When S₂Se₂TiW in P6̄m2, no. 187 (lattice parameters set to WNbS₂Se₂ values) is calculated with PBE+D3(BJ), the nearest-neighbor distance averaged over all atoms is 2.478 Å and the average Ti-site bond length (6 nearest neighbors) is 2.522 Å. We ran DFT-PBEsol on ordered AlP₀.₂₅As₀.₇₅ in P4̄3m, no. 215 (under uniaxial strain of +2% in the [001] direction, other dimensions fixed) and found that its nearest-neighbor distance averaged over all atoms is 2.431 Å, its min. Al–1NN distance is 2.410 Å and its first-shell Al bond distance (max.) is 2.468 Å. We ran DFT-r2SCAN on lanthanum orthotantalate in P4̄m2, no. 115 (lattice parameters set to LuTaO₄ values) and found that its nearest-neighbor distance averaged over all atoms is 2.146 Å and its average La-site bond length (4 nearest neighbors) is 2.335 Å. We ran DFT-PBE on SrCaTiO4 in I4mm (-3% biaxial strain in the (001) plane, other dimensions held) and found that its nearest-neighbor distance averaged over all atoms is 2.049 Å, its min. Sr–1NN distance is 2.359 Å and its first-shell Sr bond distance (max.) is 2.676 Å. We ran DFT-PBE on ordered In₀.₇₅Al₀.₂₅P₀.₅As₀.₅ in R3m, no. 160 (under uniaxial strain of +1.5% in the [11̄00] direction, other dimensions fixed) and found that its nearest-neighbor distance averaged over all atoms is 2.555 Å, its min. In–1NN distance is 2.580 Å and its first-shell In bond distance (max.) is 2.692 Å. When ordered Hf₀.₂₅Ti₀.₇₅ in P4/mmm, no. 123 (shear strain of +2.25% between the [110] and [001] directions) is calculated with DFT-PBE, the nearest-neighbor distance averaged over all atoms is 2.901 Å, the min. Ti–1NN distance is 2.869 Å and the first-shell Ti bond distance (max.) is 3.079 Å. We ran rev-vdW-DF2 on H₂O₂Pt in P3̄m1, no. 164 (lattice parameters set to H₂NiO₂ values) and found that its nearest-neighbor distance averaged over all atoms is 1.237 Å and its average Pt-site bond length (6 nearest neighbors) is 2.190 Å. We ran PBE+D3(BJ) on InGaS2 in P-6m2 (-3.6% uniaxial strain along [0001], other dimensions held) and found that its nearest-neighbor distance averaged over all atoms is 2.435 Å, its min. Ga–1NN distance is 2.376 Å and its first-shell Ga bond distance (max.) is 2.433 Å.